- ordered SnS$_{0.5}$Se$_{1.5}$ [No. 7]: PET-MAD-S 1.6+D3(BJ) (machine-learned potential) E$_{f}$ -0.47 eV atom⁻¹
- SnPbSi$_{2}$S$_{6}$ [No. 146]: PET-OMAD-S (machine-learned potential) E$_{f}$ -0.42 eV atom⁻¹
- ordered In$_{0.5}$Al$_{0.5}$N [No. 8]: PET-MAD-S 1.6+D3(BJ) (machine-learned potential) E$_{f}$ -0.86 eV atom⁻¹
- Mg$_{3}$Sn [No. 194]: PET-MAD-S 1.6 (machine-learned potential) E$_{f}$ -0.12 eV atom⁻¹
- KAu$_{4}$SnGe [No. 46]: PBE+D3(BJ) (remark: doubtful: it includes the strain energy of another functional's geometry) E$_{f}$ -0.14 eV atom⁻¹
- baddeleyite-type TiO2 [P21/c]: PBEsol E$_{f}$ -3.14 eV atom⁻¹; vs expt.: TiO2 (phase not stated): formation enthalpy -944.7 kJ/mol (298 K)
- Na$_{6}$Mn$_{2}$C$_{2}$AsPO$_{14}$ [No. 6]: PBE (remark: doubtful: it includes the strain energy of another functional's geometry) E$_{f}$ -1.76 eV atom⁻¹
- Y2ZnHg [Fm-3m]: PET-OMat-S (machine-learned potential) E$_{f}$ -0.43 eV atom⁻¹
- Na$_{3}$LiGa$_{4}$S$_{8}$ [No. 81]: PBEsol E$_{f}$ -0.97 eV atom⁻¹
- Be$_{2}$CdZnTe$_{2}$Se$_{2}$ [No. 8]: r²SCAN E$_{f}$ -0.63 eV atom⁻¹
- GeBiSbSe4 [R3m], sheet, 1 layer: LDA (remark: doubtful: it includes the strain energy of another functional's geometry) E$_{f}$ -0.25 eV atom⁻¹
- Ni$_{2}$P$_{2}$S$_{3}$Te$_{3}$ [No. 8]: LDA (remark: doubtful: it includes the strain energy of another functional's geometry) E$_{f}$ -0.15 eV atom⁻¹